Calculations on orthorhombic Ho4CSe3 (Cmmm, No. 65) with r²SCAN yield a shear modulus of 62 GPa and a modulus of elasticity in tension of 152 GPa. Calculations on tetragonal CuNi6Co (P4/mmm, No. 123) with r²SCAN yield a shear modulus of 99 GPa and a modulus of elasticity in tension of 256 GPa.